Sn2HgZnS4 in Cm by r2SCAN => mean electron mass 0.20 m_e